Calculated properties

Q: What does ωB97X-D3(BJ) give for the reactant complex of the gas-phase ligand exchange Ti(CH3)2Cp2 + Zn(C2H5)2 → Ti(C2H5)(CH3)Cp2 + Zn(C2H5)(CH3) (singlet)?
A: The Zn–C separation for the bond created by the reaction is 3.11 Å and the Mayer bond index of the Zn-C bond that the reaction creates is 0.06.

Task: estimate the ωB97X-D3(BJ) result for the transition state for the protolysis reaction Zn(C2H5)2 + (CH3)3CNH2 → Zn((CH3)3CNH)(C2H5) + C2H6 in the gas phase (singlet path).
Answer: bond-breaking Zn···C distance 2.27 Å, Mayer bond order of the scissile zinc–carbon bond 0.46, bond-breaking H···N distance 1.31 Å, Mayer bond order of the scissile hydrogen–nitrogen bond 0.39, length of the forming Zn–N bond 2.01 Å and Zn–N Mayer bond order (forming bond) 0.53